DFT results

r2SCAN predicts that Li₃BrCl₂ (space group No. 43) has a 4p orbital population per Br atom (occupied states) of 5.7, a Br 4p-band center vs. VBM (occupied states) of -0.63 eV, a 3p orbital population per Cl atom (occupied states) of 5.8 and a Cl 3p-band center vs. VBM (occupied states) of -1.44 eV.
r²SCAN+U predicts that V₃O₅F (space group No. 2) has a 3d orbital population per V atom (occupied states) of 3.0, a V 3d-band center vs. VBM (occupied states) of -3.24 eV, a 2p orbital population per O atom (occupied states) of 4.9, an O 2p-band center vs. VBM (occupied states) of -4.09 eV, a 2p orbital population per F atom (occupied states) of 5.6 and a F 2p-band center vs. VBM (occupied states) of -6.76 eV.
r2SCAN gives YRuCuSi₂ (space group No. 119) a 4d orbital population per Y atom (occupied states) of 2.2, an occupied Y 4d band centre relative to E_F of -2.87 eV, a 4d orbital population per Ru atom (occupied states) of 7.6, an occupied Ru 4d band centre relative to E_F of -2.70 eV, a 3d orbital population per Cu atom (occupied states) of 9.6 and an occupied Cu 3d band centre relative to E_F of -4.01 eV.
r2SCAN predicts that TiPdSn (space group No. 194) has a 5p orbital population per Sn atom (occupied states) of 3.0 and an occupied Sn 5p band centre relative to E_F of -3.56 eV.
r²SCAN+rVV10 predicts that Ac₂RhBr (space group No. 166) has a 6d orbital population per Ac atom (occupied states) of 1.9, an occupied Ac 6d band centre relative to E_F of -2.40 eV, a 5f orbital population per Ac atom (occupied states) of 0.3, an occupied Ac 5f band centre relative to E_F of -2.74 eV, a 4d orbital population per Rh atom (occupied states) of 8.3 and an occupied Rh 4d band centre relative to E_F of -2.68 eV.
r2SCAN gives AuGe₁₃Si₁₇P (space group No. 1) a 3p orbital population per Si atom (occupied states) of 2.7, an occupied Si 3p band centre relative to E_F of -4.09 eV, a 3p orbital population per P atom (occupied states) of 3.7 and an occupied P 3p band centre relative to E_F of -4.38 eV.
r2SCAN gives MgIn₂Ga (space group No. 123) a 4p orbital population per Ga atom (occupied states) of 2.1 and an occupied Ga 4p band centre relative to E_F of -3.35 eV.
r2SCAN gives Hf₃Ni₄As₄ (space group No. 121) a 5d orbital population per Hf atom (occupied states) of 3.1, a Hf 5d-band center vs. VBM (occupied states) of -3.06 eV, a 3d orbital population per Ni atom (occupied states) of 8.9, a Ni 3d-band center vs. VBM (occupied states) of -2.23 eV, a 4s orbital population per As atom (occupied states) of 1.6 and an As 4s-band center vs. VBM (occupied states) of -11.65 eV.
r²SCAN+rVV10 gives Dy₂Te₅O₁₃ (space group No. 2) a 5d orbital population per Dy atom (occupied states) of 1.2, a Dy 5d-band center vs. VBM (occupied states) of -3.34 eV, a 5s orbital population per Te atom (occupied states) of 1.4, a Te 5s-band center vs. VBM (occupied states) of -8.04 eV, a 5p orbital population per Te atom (occupied states) of 1.9 and a Te 5p-band center vs. VBM (occupied states) of -4.25 eV.
r²SCAN+rVV10 gives C12H8F2N2 (space group P21/c) a 2p orbital population per C atom (occupied states) of 2.7, a C 2p-band center vs. VBM (occupied states) of -4.95 eV, a 1s orbital population per H atom (occupied states) of 0.7, a H 1s-band center vs. VBM (occupied states) of -5.83 eV, a 2p orbital population per N atom (occupied states) of 3.2 and a N 2p-band center vs. VBM (occupied states) of -4.20 eV.
r2SCAN gives Ag₅Zn₃ (space group No. 123) a 4d orbital population per Ag atom (occupied states) of 9.9, an occupied Ag 4d band centre relative to E_F of -5.15 eV, a 3d orbital population per Zn atom (occupied states) of 10 and an occupied Zn 3d band centre relative to E_F of -7.81 eV.
r2SCAN predicts that NpFe₂Si₂ (space group No. 139) has a 6d orbital population per Np atom (occupied states) of 2.7, an occupied Np 6d band centre relative to E_F of -3.05 eV, a 5f orbital population per Np atom (occupied states) of 4.0, an occupied Np 5f band centre relative to E_F of -0.82 eV, a 3d orbital population per Fe atom (occupied states) of 6.8 and an occupied Fe 3d band centre relative to E_F of -2.39 eV.
r2SCAN gives AgSiF₆ (space group No. 2) a 4d orbital population per Ag atom (occupied states) of 9.3, an Ag 4d-band center vs. VBM (occupied states) of -2.02 eV, a 3p orbital population per Si atom (occupied states) of 0.6, a Si 3p-band center vs. VBM (occupied states) of -5.31 eV, a 2p orbital population per F atom (occupied states) of 5.6 and a F 2p-band center vs. VBM (occupied states) of -3.17 eV.
r2SCAN gives rhombohedral gadolinium oxyfluoride a 2p orbital population per F atom (occupied states) of 5.6 and a F 2p-band center vs. VBM (occupied states) of -3.91 eV.
r2SCAN predicts that Ti₃MoGa₂C₂ (space group No. 156) has a 3d orbital population per Ti atom (occupied states) of 2.8, an occupied Ti 3d band centre relative to E_F of -2.49 eV, a 4d orbital population per Mo atom (occupied states) of 5.1, an occupied Mo 4d band centre relative to E_F of -3.28 eV, a 4s orbital population per Ga atom (occupied states) of 1.2 and an occupied Ga 4s band centre relative to E_F of -6.18 eV.
r2SCAN gives Zr₃Pd₄Zn₄ (space group No. 71) a 4d orbital population per Zr atom (occupied states) of 3.2, an occupied Zr 4d band centre relative to E_F of -2.02 eV, a 4d orbital population per Pd atom (occupied states) of 9.3, an occupied Pd 4d band centre relative to E_F of -3.38 eV, a 3d orbital population per Zn atom (occupied states) of 10 and an occupied Zn 3d band centre relative to E_F of -7.38 eV.
r2SCAN predicts that PdRu₂O₆ (space group No. 150) has a 4d orbital population per Pd atom (occupied states) of 8.0, an occupied Pd 4d band centre relative to E_F of -4.37 eV, a 4d orbital population per Ru atom (occupied states) of 5.9, an occupied Ru 4d band centre relative to E_F of -3.83 eV, a 2p orbital population per O atom (occupied states) of 4.8 and an occupied O 2p band centre relative to E_F of -4.79 eV.
r2SCAN gives K₃ReClF₆ (space group No. 127) a 2p orbital population per F atom (occupied states) of 5.6 and a F 2p-band center vs. VBM (occupied states) of -5.01 eV.
r2SCAN predicts that SnWO₄ (tin tungstate) (space group No. 14) has a 2p orbital population per O atom (occupied states) of 4.8 and an O 2p-band center vs. VBM (occupied states) of -3.70 eV.
r2SCAN gives AuSb₂O₆ (space group No. 136) a 5d orbital population per Au atom (occupied states) of 9.2, an occupied Au 5d band centre relative to E_F of -3.17 eV, a 5s orbital population per Sb atom (occupied states) of 0.7, an occupied Sb 5s band centre relative to E_F of -9.97 eV, a 5p orbital population per Sb atom (occupied states) of 1.1 and an occupied Sb 5p band centre relative to E_F of -6.59 eV.
r²SCAN+U+rVV10 predicts that GaTiI₄ (space group No. 12) has a 4s orbital population per Ga atom (occupied states) of 1.9, a Ga 4s-band center vs. VBM (occupied states) of -4.20 eV, a 4p orbital population per Ga atom (occupied states) of 1.2, a 3d orbital population per Ti atom (occupied states) of 2.6, a Ti 3d-band center vs. VBM (occupied states) of -2.61 eV and a 5p orbital population per I atom (occupied states) of 5.2.
r2SCAN predicts that LaRhIr₂B₂ (space group No. 65) has a 5d orbital population per La atom (occupied states) of 2.1, an occupied La 5d band centre relative to E_F of -3.47 eV, a 4f orbital population per La atom (occupied states) of 0.3, an occupied La 4f band centre relative to E_F of -2.39 eV, a 4d orbital population per Rh atom (occupied states) of 8.1 and an occupied Rh 4d band centre relative to E_F of -3.21 eV.
r2SCAN predicts that CuNi₂Co₃S₈ (space group No. 160) has a 3d orbital population per Cu atom (occupied states) of 9.6, an occupied Cu 3d band centre relative to E_F of -2.98 eV, a 3d orbital population per Ni atom (occupied states) of 8.6, an occupied Ni 3d band centre relative to E_F of -2.46 eV, a 3d orbital population per Co atom (occupied states) of 7.7 and an occupied Co 3d band centre relative to E_F of -2.04 eV.
r2SCAN predicts that Ca₂Pt₂In₃Ge (space group No. 8) has a 5d orbital population per Pt atom (occupied states) of 9.1, an occupied Pt 5d band centre relative to E_F of -3.48 eV, a 5s orbital population per In atom (occupied states) of 1.2, an occupied In 5s band centre relative to E_F of -5.83 eV, a 5p orbital population per In atom (occupied states) of 2.4 and an occupied In 5p band centre relative to E_F of -3.00 eV.